Simulation summary

Calculations on Ge_Ga with an additional H near the a-SiO₂/a-InGaZnO₄ interface, model 2 (4.1 Å into the a-InGaZnO₄ from interface 1) with r2SCAN (remark: one site in one model; not checked against measurements) yield a ΔE of the passivation reaction with H₂ molecules as reference, E_F = midgap of a-InGaZnO₄ (ΔE < 0 exothermic) of -1.10 eV.
Calculations on an O vacancy with added H near the interface of amorphous Al2O3 on amorphous InGaZnO4 (1.4 Å into the amorphous Al2O3 from interface 2) with r2SCAN (remark: one site in one model; a nearby site is lower; a lower state of another sort isn't counted; a lower structure may be missing; the passivant doesn't stay bonded at the defect; includes a wider rearrangement of the stack; its depth differs with its charge; not checked against measurements) yield a ΔE of the passivation reaction with H₂ molecules as reference, E_F = midgap of a-InGaZnO₄ (ΔE < 0 exothermic) of -1.12 eV.
Calculations on Ti substituting for Ga, with H added, near the a-Al₂O₃/a-InGa₃Zn₂O₈ interface (2.2 Å into the a-InGa₃Zn₂O₈ from interface 1) with r2SCAN (remark: one site in one model; not checked against measurements) yield a ΔE of the passivation reaction with H₂ molecules as reference, E_F = midgap of a-InGa₃Zn₂O₈ (ΔE < 0 exothermic) of -1.26 eV.
With HSE06, we obtain for an In vacancy with added H near the interface of amorphous Al2O3 on bixbyite In2O3(001) (3.7 Å into the bixbyite In2O3 from interface 1) (remark: one site in one model; not checked against measurements) a passivation reaction energy E_r w.r.t. molecular H₂, with the Fermi level midway between the VBM and CBM of In₂O₃ in the bixbyite structure (negative values exothermic) of -2.68 eV.